Calculated properties

With ωB97M-V/C-PCM//B3LYP-D4, we obtain for the Si–N scission of a water-solvated silicon nitride cluster (Si(NHSiH₃)₂(OH)-NHSiH₃) by H₃PO₄ in combination with the H₃O⁺ cation (1 M pre-complexed etchant, +3 explicit H2O, associative route, alternative to the lowest route found) (remark: this method missed its lab check; ωB97M-V's Si-N barriers are far below those from measured etch rates) a Gibbs energy of activation at 25 °C taken as the largest increase from the reactants or any preceding minimum of 55.5 kJ mol⁻¹.
Calculations on a substitutional Hf impurity at the Si site next to a substitutional Hf impurity at the Si site in α-quartz silicon dioxide (P3₂21) (charge +1, spin 1/2, about C1 symmetry, nucleus: O with 1 Si at 1.62 Å and 1 Hf at 1.93 Å, 2.47 Å from the atom with the most spin) with r²SCAN on HSE06 geometries (remark: in a test radical the isotropic part was over 25% off the all-electron value) yield a ¹⁷O isotropic hyperfine coupling constant of -25.3 MHz and a uniaxial hyperfine constant b of the oxygen-17 nucleus (A∥ = a + 2b) of -16.4 MHz.
With r²SCAN ΔSCF, we obtain for an O atom (neighbours Ga at 1.81 Å (which has 4 O), Ga at 1.87 Å (4 O), Zn at 2.05 Å (5 O); 3.09 Å from the defect) at an O vacancy holding one H (charge +1; as H on metal; the missing O was bonded to 3 Ga; nearest metals Ga at 1.7 Å, Ga at 2.1 Å, Ga at 3.0 Å, Ga at 3.0 Å and Zn at 3.1 Å) in amorphous Ga-Zn oxide (Ga:Zn = 2:1) (remark: not checked against measurements; a learned potential made the glass; without the cell's charged background, about 0.2 eV higher per unit of positive charge) an O 1s binding energy relative to the average for oxygen in the defect-free film of 0.74 eV.
With PBEsol ΔSCF on r²SCAN+rVV10 geometries, we obtain for a C atom (bonded to 2 O and C, and to N of the surface) of intact adsorbed EtCOOH on clean cubic TaN(100) in a distorted geometry (adsorbed at a surface density of 0.65 × 10¹⁴ per cm²) (remark: its lab check passed, but had no case like this; the thin slab distorts; the surface is metastable, as it has a lower form; the slab is probably too thin, so it may be 0.4 eV off; at best metastable, as a reacted form is lower) a C 1s binding energy (referenced to the Fermi level, calibrated to one measured line) of 288.80 eV.
Calculations on a substitutional Cr impurity at the Sn site in rutile stannic oxide (total spin moment of 1 μB in the +1 charge state and 2 μB in the 0 charge state) with r²SCAN (remark: the spin is unsure; this method missed its lab check) yield a charge-state transition level (1+/0) referenced to the VBM of 0.22 eV and a charge-state transition level (1+/0) under the CBM of 1.56 eV.
Calculations on the N_O defect near the Al₂O₃-on-GaN(0001) interface (amorphous Al₂O₃ side of interface 1, 1.1 Å in, GaN Ga face (0001), bonded to 2 Al + 1 Ga) with HSE06 (remark: one site in one model; its depth differs with its charge) yield a net spin polarization N↑ − N↓ in charge state +2 of 1 μB, a shortest bond length of the N atom, to O, charge state +2 of 1.381 Å, an IAO charge of the N atom, charge state +2 of -0.29 e and a largest local magnetic moment by Hirshfeld analysis, on N, charge state +2 of 0.68 μB.
With r²SCAN-D4//ωB97X-D3(BJ), we obtain for the gas-phase proton-transfer reaction Hf(CH₃O)₂(NH₂)₂ + NH₃ → Hf(CH₃O)(NH₂)₃ + CH₃OH (remark: the same calculation in ωB97M-V missed its lab check on transition metals' reaction enthalpies) a ΔHr(T = 298 K) of 75.5 kJ mol⁻¹.
With r²SCAN+rVV10, we obtain for Gd-doped, O-deficient tetragonal HfO₂ (P42/nmc) with Gd on 6.25% of cation sites and compensating vacancies on 1.56% of O sites (in-plane lattice fixed to the polar phase's (001) plane at +1% biaxial strain, most stable orientation of this phase, one Hf₃₀Gd₂O₆₃ special quasirandom structure) (remark: this method missed its lab check; the tetragonal cell is distorted, and is tetragonal only on average) a relative energy with respect to the ferroelectric Pca2_1 film of 23.0 meV per formula unit.
With DD-r²SCAN, we obtain for a substitutional Cr impurity at the Ti site in anatase (titania) (total spin moment of 1 μB in the +1 charge state and 2 μB in the 0 charge state) (remark: such values missed their lab check) a PL band width W(0 K) for electron capture by the +1 state of 0.57 eV.
With r²SCAN molecular dynamics, we obtain for a primary knock-on oxygen atom in hafnia (HfO₂) (baddeleyite-type P2_1/c (a < b < c, β = 99°), 3-fold coordinated by Hf, 192 atoms, T = 0 K, PKA direction [0.28 -0.91 -1], 45° from the direction toward a bonded neighbour, passing 0.3 Å from the O atom 2.5 Å ahead) (remark: this method missed its lab check in oxides; the pseudopotentials are a few % off in the closest collision; from the kinematics of one head-on collision with a free atom) a minimum xenon ion kinetic energy to reach the recoil threshold for any stable defect of 96.6 eV and a minimum incident electron energy to transfer the threshold displacement energy (any surviving defect) of 224 keV.
With r²SCAN, we obtain for Zn-doped GaAlAs₂ (P-4m2, 3.12% of Ga sites substituted, 3.4×10²⁰ cm⁻³) (ordered alloy, neutral dopants in a periodic supercell, undoped r2SCAN lattice parameters, without SOC) (remark: the same calculation in HSE06 missed its lab check) a computed Eg(doped) − Eg(undoped), taken between host-like band edges of -0.015 eV.
Calculations on the reaction O-H* + Al(iPr)3 → O-Al(iPr)2* + C3H8 (first ligand exchange) on hydroxylated α-Al₂O₃(0001), with 15.3 bridging OH per nm² (lateral cell size 1.37 nm²) with HSE06-D3(BJ)//r²SCAN+rVV10 (remark: the saddle covers only part of the step) yield a computed electronic gap of the thin slab model with its surface states in the TS structure of 5.12 eV.